First-principles data

aqueous cleavage of the Si-Ge bond of Si(OH)-Ge at a corner of a ten-atom cage cut from silicon and capped with H, as on a (111) face, with Si elsewhere (a cluster model of SiGe) by OH⁻, 3 additional explicit water molecules, 1 M etchant, direct pathway without adduct formation | PBE0-D3(BJ)/SMD//B3LYP-D4 (remark: this method missed its lab check) | Gibbs free energy of association of the separated reactants into the reactant complex at 25 °C -20.3 kJ/mol | ΔG_TS1 vs. isolated reactants (Si-O forms, Si-Ge breaks, H transfer, 25 °C) 48.0 kJ/mol | ΔG(separated reactants → intermediate) at 25 °C, with the bond cleaved and a new substituent on the central atom -8.0 kJ/mol | Gibbs free energy of the second transition state (H transfer) relative to the separated reactants at 25 °C 8.9 kJ/mol | relative Gibbs energy of the post-reaction complex (25 °C, separated reactants as zero) -47.9 kJ/mol
the aqueous cleavage of the Si-N bond of Si(NHSiH3)(NH2)2-NH2 (a cluster model of silicon nitride) by water (helped by NH3), 3 further explicit waters, etchant at 1 mol/L, associative path | ωB97M-V/C-PCM//B3LYP-D4 (remark: this method missed its lab check) | Gibbs free energy of association of the separated reactants into the reactant complex at 25 °C 32.2 kJ/mol | ΔG at 25 °C from the separated reactants to the first transition state (Si–O bond formation with hydrogen transfer) 78.6 kJ/mol | G_rel of the 1st intermediate (adduct, T = 25 °C, referenced to separated reactants) 73.7 kJ/mol | Gibbs free energy of the second transition state (H transfer) relative to the separated reactants at 25 °C 76.0 kJ/mol | relative Gibbs energy of the adduct INT2 (25 °C, separated reactants as zero) 18.5 kJ/mol | relative Gibbs energy of intermediate 3 (adduct, 25 °C, separated reactants = 0) 13.7 kJ/mol
aqueous cleavage of the Hf-N bond of Hf(NH2)3-NHHf(NH2)3 (a cluster model of a nitrogen-rich nitride of Hf) by OH⁻, explicit solvation by 3 extra waters, 1 molar etchant, hydrolytic mechanism | ωB97M-V/SMD//B3LYP-D4 (remark: this method missed its lab check; includes the metal's uptake of water; the metal may hold too few waters; forms with a further bridge, which can be much lower, were left out) | Gibbs free energy of association of the separated reactants into the reactant complex at 25 °C -338.0 kJ/mol | Gibbs energy of activation Δ‡G from separated reactants (hafnium–nitrogen bond cleavage, T = 25 °C) -278.4 kJ/mol
Si-Si oxidation by H2SO5(aq) at Si(OH)F-Si (edge of H-passivated Si10 cage, Si(100) cluster model), multi-step oxidation pathway, 3 extra explicit waters, 1 mol L⁻¹ pre-associated etchant | LC-ωPBE-D3(BJ)/SMD//B3LYP-D4 (remark: this method missed its lab check) | Gibbs free energy of association of the separated reactants into the reactant complex at 25 °C 14.0 kJ/mol | ΔG at 25 °C from the separated reactants to the first transition state (Si–O bond formation with hydrogen transfer) 60.8 kJ/mol | Gibbs free energy of the intermediate (adduct) relative to the separated reactants at 25 °C 61.5 kJ/mol | Gibbs free energy change from the separate reactants to transition state 2 (Si–O bond formation, Si–Si and O–O bond rupture, H transfer) at 25 °C 83.9 kJ/mol | relative Gibbs energy of the post-reaction complex (25 °C, separated reactants as zero) -507.0 kJ/mol
the aqueous cleavage of the Si-H bond of SiH(NH2)2-H (a cluster model of hydrogen-rich nitride or polysilazane) by OH⁻, 3 further explicit waters, etchant at 1 mol/L, associative path | r2SCAN-D4/SMD//B3LYP-D4 (remark: this method missed its lab check) | Gibbs free energy of association of the separated reactants into the reactant complex at 25 °C 29.0 kJ/mol | ΔG at 25 °C from the separated reactants to the first transition state (Si–O bond formation with hydrogen transfer) 48.6 kJ/mol | G_rel of the 1st intermediate (adduct, T = 25 °C, referenced to separated reactants) 18.0 kJ/mol | ΔG‡(TS2) with respect to the separated reactants for Si–H bond scission at 25 °C 46.7 kJ/mol | ΔG(separated reactants → Int2) at 25 °C, with the bond cleaved and a new substituent on the central atom 1.7 kJ/mol | Gibbs free energy change at 25 °C from the isolated reactants to the third transition state (transfer of hydrogen) 3.8 kJ/mol
Si-H scission by F⁻ (aq., Si(SiH3)3-H cluster for Si), explicit solvation by 4 further H2O, 1 mol dm⁻³ etchant, by an associative mechanism | ωB97M-V/C-PCM//B3LYP-D4 (remark: this method missed its lab check) | Gibbs free energy of association of the separated reactants into the reactant complex at 25 °C 33.4 kJ/mol | ΔG_TS1 relative to the sum of the isolated reactants (Si–F bond making, T = 25 °C) 60.9 kJ/mol | Gibbs free energy of the intermediate (adduct) relative to the separated reactants at 25 °C 55.1 kJ/mol | Gibbs free energy of TS2 (Si–H bond cleavage with H transfer) relative to the separated reactants at 25 °C 129.2 kJ/mol | relative Gibbs energy of the post-reaction complex (25 °C, separated reactants as zero) -3.4 kJ/mol
Si(SiH3)2(OH)-H + H3O⁺ (aq), acid hydrolysis of the Si-H bond (Si cluster), 3 additional explicit water molecules, 1 M etchant, direct pathway without adduct formation | ωB97M-V/C-PCM//B3LYP-D4 (remark: this method missed its lab check; probably too high, as the hydronium must stay beside the bond) | Gibbs free energy of association of the separated reactants into the reactant complex at 25 °C 32.9 kJ/mol | ΔG(separated reactants → TS) at 25 °C for Si–H rupture accompanied by Si–O formation and 2 H transfers 118.5 kJ/mol | relative Gibbs energy of the post-reaction complex (25 °C, separated reactants as zero) -36.0 kJ/mol
aqueous oxidation of the Si-Ge bond in SiH3-GeH3, a cluster model of SiGe, by peracetic acid with HF, 3 extra waters included explicitly, relative to the preassociated etchant at 1 M, single-step oxidation path | ωB97M-V/C-PCM//B3LYP-D4 (remark: this method missed its lab check) | Gibbs free energy of association of the separated reactants into the reactant complex at 25 °C 34.3 kJ/mol | Gibbs energy of the transition state relative to the separated reactants (Si-O forms, Ge-O forms, Si-Ge breaks, O-O breaks and 2 H transfers, 25 °C) 124.6 kJ/mol | relative Gibbs energy of the post-reaction complex (25 °C, separated reactants as zero) -399.6 kJ/mol
cleavage of the Si–Si bond in the Si cluster model SiF3-SiH2SiH3 by aqueous OH⁻, explicit solvation by 3 further H2O, 1 mol dm⁻³ etchant, by an associative mechanism | ωB97M-V/C-PCM//B3LYP-D4 (remark: this method missed its lab check) | Gibbs free energy of association of the separated reactants into the reactant complex at 25 °C 38.0 kJ/mol | G_rel of the 1st intermediate (adduct, T = 25 °C, referenced to separated reactants) 12.7 kJ/mol | relative Gibbs energy of the adduct INT2 (25 °C, separated reactants as zero) -77.9 kJ/mol | ΔG of the third saddle point relative to separated reactants, breaking of the Si-Si bond, 25 °C -18.2 kJ/mol | ΔG(INT3) vs. separated reactants (bond broken, new group on the center, 25 °C) -32.1 kJ/mol | fourth transition-state free energy with respect to infinitely separated reactants (2 hydrogen transfers, 25 °C) -29.8 kJ/mol
breaking of the Si-O bond in a cluster model of SiO2, Si(OH)3-OSi(OH)2F, on reaction with HF2⁻ in the aqueous phase, explicit solvation by 3 further H2O, 1 mol dm⁻³ etchant, by an associative mechanism | ωB97M-V/C-PCM//B3LYP-D4 (remark: this method missed its lab check) | Gibbs free energy of association of the separated reactants into the reactant complex at 25 °C 1.2 kJ/mol | ΔG_TS1 relative to the sum of the isolated reactants (Si–F bond making, T = 25 °C) 40.9 kJ/mol | Gibbs free energy of the intermediate (adduct) relative to the separated reactants at 25 °C 13.5 kJ/mol | free-energy change from the separated reactants to the second transition state (Si–O bond scission accompanied by hydrogen transfer) at 25 °C 22.7 kJ/mol | relative Gibbs energy of the post-reaction complex (25 °C, separated reactants as zero) -2.4 kJ/mol
the aqueous cleavage of the Ge-H bond of Ge(SiH3)3-H (a cluster model of SiGe) by HF with H3O⁺, 3 further explicit waters, etchant at 1 mol/L, its parts already together, direct path with no adduct | ωB97M-V/SMD//B3LYP-D4 (remark: this method missed its lab check) | Gibbs free energy of association of the separated reactants into the reactant complex at 25 °C 32.4 kJ/mol | ΔG(separated reactants → TS) at 25 °C for Ge–H rupture accompanied by Ge–F formation and 3 H transfers 141.3 kJ/mol | relative Gibbs energy of the post-reaction complex (25 °C, separated reactants as zero) 22.4 kJ/mol
the aqueous cleavage of the Ga-As bond of Ga(OH)2(H2O)-AsH2 (a cluster model of GaAs) by HF, 2 further explicit waters, etchant at 1 mol/L, a path on which the metal first binds the new group | LC-ωPBE-D3(BJ)/SMD//B3LYP-D4 (remark: this method missed its lab check; includes the metal's uptake of water; the metal may hold too few waters) | Gibbs free energy of association of the separated reactants into the reactant complex at 25 °C -4.9 kJ/mol | Gibbs energy of the first transition state relative to the separated reactants (Ga-F forms, Ga-O breaks and 2 H transfers, 25 °C) 35.5 kJ/mol | ΔG of the first intermediate (bond unbroken, new non-aqua ligand on the metal) vs. separated reactants at 25 °C -19.7 kJ/mol | Gibbs energy ΔG at 25 °C of transition state 2 (3 hydrogen transfers) referenced to infinitely separated reactants 42.1 kJ/mol | relative Gibbs energy ΔG of INT2 (bond uncleaved, incoming non-water group bound to the metal, 25 °C, separated reactants as zero) 0.5 kJ/mol | relative Gibbs energy of the post-reaction complex (25 °C, separated reactants as zero) -10.1 kJ/mol
reaction of H3PO4 with Sn(OH)3–OSn(OH)3 (model compound for SnO2) that cleaves the Sn–O linkage in aqueous solution, 1 M etchant, no further explicit water, pathway beginning with the metal binding the incoming group | PBE0-D3(BJ)/SMD//B3LYP-D4 (remark: this method missed its lab check; includes the metal's uptake of water; the metal may hold too few waters; forms with a further bridge, which can be much lower, were left out) | Gibbs free energy of association of the separated reactants into the reactant complex at 25 °C -20.9 kJ/mol | ΔG at 25 °C from the separated reactants to the first transition state (Sn–O bond formation with hydrogen transfer) -13.8 kJ/mol | ΔG of the first intermediate (bond unbroken, new non-aqua ligand on the metal) vs. separated reactants at 25 °C -51.3 kJ/mol | Gibbs free energy of TS2 (Sn–O bond formation with H transfer) relative to the separated reactants at 25 °C -6.9 kJ/mol | relative Gibbs energy ΔG of INT2 (bond uncleaved, incoming non-water group bound to the metal, 25 °C, separated reactants as zero) -41.5 kJ/mol | Gibbs free energy of TS3 (Sn-O bond cleavage) relative to the separated reactants at 25 °C -28.2 kJ/mol
the aqueous cleavage of the Ge-Ge bond of Ge(OGeH3)(GeH3)2-GeH3 (a cluster model of germanium under its native oxide) by OH⁻, 3 further explicit waters, etchant at 1 mol/L, direct path with no adduct | LC-ωPBE-D3(BJ)/SMD//B3LYP-D4 (remark: this method missed its lab check) | Gibbs free energy of association of the separated reactants into the reactant complex at 25 °C 32.3 kJ/mol | Gibbs free energy of the second transition state (H transfer) relative to the separated reactants at 25 °C 94.5 kJ/mol | relative Gibbs energy of the post-reaction complex (25 °C, separated reactants as zero) 22.1 kJ/mol
the aqueous cleavage of the In-N bond of In(NH2)2(NH3)-NHIn(NH2)2(NH3) (a cluster model of InN) by HCl, 3 further explicit waters, etchant at 1 mol/L, its parts already together, a path on which the metal first binds the new group | LC-ωPBE-D3(BJ)/SMD//B3LYP-D4 (remark: this method missed its lab check; includes the metal's uptake of water; the metal may hold too few waters; forms with a further bridge, which can be much lower, were left out) | Gibbs free energy of association of the separated reactants into the reactant complex at 25 °C -299.4 kJ/mol | ΔG_TS1 relative to the sum of the isolated reactants (In–Cl bond making, T = 25 °C) -278.0 kJ/mol | relative free energy of the pre-cleavage intermediate carrying a new non-aqua ligand on the metal (25 °C, sum of isolated reactants set to zero) -284.4 kJ/mol | ΔG‡(TS2) with respect to the separated reactants for In–N bond scission at 25 °C -228.6 kJ/mol | relative Gibbs energy of the post-reaction complex (25 °C, separated reactants as zero) -260.0 kJ/mol
H2F3⁻-induced Si–O bond breaking in the oxidized-SiGe model compound Si(OH)3-OGe(OH)3 in water, explicit solvation by 3 further H2O, 1 mol dm⁻³ etchant, by an associative mechanism | ωB97M-V/C-PCM//B3LYP-D4 (remark: this method missed its lab check) | Gibbs free energy of association of the separated reactants into the reactant complex at 25 °C 1.9 kJ/mol | ΔG_TS1 relative to the sum of the isolated reactants (Si–F bond making, T = 25 °C) 43.4 kJ/mol | G_rel of the 1st intermediate (adduct, T = 25 °C, referenced to separated reactants) 29.8 kJ/mol | relative Gibbs energy of the adduct INT2 (25 °C, separated reactants as zero) 20.4 kJ/mol | relative Gibbs energy of the post-reaction complex (25 °C, separated reactants as zero) -6.4 kJ/mol